Computed values

ScInN2 (Pmma) | vdW-DF-cx (remark: doubtful: it includes the strain energy of another functional's geometry) | energy of formation -1.13 eV/atom
LaInSe2 (P21) | r2SCAN+D3(BJ) (remark: doubtful: it includes the strain energy of another functional's geometry) | energy of formation -1.58 eV/atom
MgAu2SiSe4 (Pmn21) | GGA-PBEsol | energy of formation -0.40 eV/atom
Al4N3P (Pm) | HSE06 hybrid DFT | energy of formation -1.06 eV/atom